Simulation summary

r2SCAN+rVV10 gives AbA-BcB-AbA-BcB-AbA-stacked 5-layer WS₂ (sites lettered from the bottom, anions in capitals) (remark: not checked against measurements) a valence band maximum at the Γ point with respect to the top-surface vacuum level of -5.291 eV, a VBM weight on layer 1 from the bottom of 6 %, a VBM weight on layer 2 from the bottom of 27 %, a VBM weight on layer 3 from the bottom of 35 %, a VBM weight on layer 4 from the bottom of 27 % and a VBM weight on layer 5 from the bottom of 6 %.

HSE06 on r2SCAN+rVV10 geometries predicts that a 5-layer stack of WSe2 in AbA BcB CaC BcB CbC stacking (sites lettered from the bottom, anions in capitals) (remark: not checked against measurements) has a valence band maximum at the Γ point with respect to the top-surface vacuum level of -5.224 eV, a VBM weight on layer 1 from the bottom of 4 %, a VBM weight on layer 2 from the bottom of 24 %, a VBM weight on layer 3 from the bottom of 42 %, a VBM weight on layer 4 from the bottom of 25 % and a VBM weight on layer 5 from the bottom of 5 %.